Simulation summary

When Mo((CH3)3CN)2(N(CH3)2)2 adsorbed on Mo(110) precovered with 9.1 H per nm² (1.75 nm² cell) is calculated with rev-vdW-DF2 (remark: this method missed its lab check on clean surfaces), the E_ad (negative = bound) is -4.16 eV and the shift in adsorption energy vs. the clean surface (positive if weaker) is 0.52 eV. We ran r2SCAN+rVV10 on a freestanding MgO thin film with (110) surfaces and 10 cation layers derived from the Fm-3m rocksalt structure (2×2 cell, with 3 H2O taken up on each face per 50 Å² cell) (remark: not checked against measurements; sensitive to the arrangement of H) and found that its relative change in interlayer spacing from the bulk value for cation layers 1 and 2 (layer 1 at the face with the higher vacuum level) is 2.2 %, its relative change in interlayer spacing from the bulk value for cation layers 2 and 3 (layer 1 at the face with the higher vacuum level) is -0.8 %, its relative change in interlayer spacing from the bulk value for cation layers 3 and 4 (layer 1 at the face with the higher vacuum level) is 0.5 %, its relative change in interlayer spacing from the bulk value for cation layers 4 and 5 (layer 1 at the face with the higher vacuum level) is -0.2 %, its relative change in interlayer spacing from the bulk value for cation layers 5 and 6 (layer 1 at the face with the higher vacuum level) is 0.2 % and its relative change in interlayer spacing from the bulk value for cation layers 6 and 7 (layer 1 at the face with the higher vacuum level) is -0.3 %. We ran ωB97M-V/SMD//B3LYP-D4 on the first transition state in the aqueous cleavage of the Ga-O bond of [Ga(OH)3-OSi(OH)3]⁻ (a cluster model of a silicate of Ga) by H2O2 (keeping its O-O bond) (3 further explicit waters, etchant at 1 mol/L, a path on which the metal first binds the new group; at this point: Ga-O forms and H transfer) and found that its Wiberg bond order between the central Ga and the leaving O is 0.64, its IAO charge on the central Ga atom is 1.36 e, its intrinsic atomic orbital (IAO) charge of the departing oxygen is -1.01 e and its Wiberg index for the partially formed Ga-O bond is 0.07. We ran HSE on a single potassium atom adsorbed on a suspended GaS monolayer (remark: such sites, shapes and spins missed their lab check) and found that its K atom height h relative to the outer atomic plane of the sheet at charge 0 is 2.42 Å, its Bader (QTAIM) charge of the K atom, q = 0 is 0.90 e, its overall spin moment when the charge is -1 is 0.0 μ_B, its d_min(K–S) in charge state -1 is 2.98 Å, its K atom height h relative to the outer atomic plane of the sheet at charge -1 is 2.18 Å and its Bader (QTAIM) charge of the K atom, q = -1 is 0.88 e.